Computed values

* orthorhombic Mo5FeRh6 (space group Immm, orthorhombic): r2SCAN meta-GGA volume 14.3 Å³/atom
* trigonal RhSCl (space group P3m1, trigonal): r²SCAN+rVV10 field gradient Vzz (Cl) 6.09 ×10²¹ V/m², field gradient's asymmetry (Cl) 0.00, quadrupole coupling size (Cl) 12.0 MHz, highest NQR line (Cl) 6.01 MHz